Calculations on the reaction Si-H* + InMe3 → Si-InMe2* + CH4 (ligand exchange on a hydrogen-ended surface) on H-passivated Si(110) with a single H on every outermost Si atom (1.25 nm² cell) with transition-state theory on RPBE//r2SCAN+rVV10 (remark: not checked against measurements) yield a log10 of the gas-surface reaction rate per available site (s⁻¹) at a reactant partial pressure of 1 Torr and 100 °C of -22.1, a log10 of the gas-surface reaction rate per available site (s⁻¹) at a reactant partial pressure of 1 Torr and 200 °C of -17.4, a log10 of the gas-surface reaction rate per available site (s⁻¹) at a reactant partial pressure of 1 Torr and 300 °C of -14.3 and a log10 of the gas-surface reaction rate per available site (s⁻¹) at a reactant partial pressure of 1 Torr and 400 °C of -12.1.
With PBEsol, we obtain for zinc blende AlN with P on 8.33% of the anion sites (stress-free, Al48P4N44 cell) (remark: not checked against measurements) a relative energy with respect to the wurtzite phase of 42.2 meV per formula unit.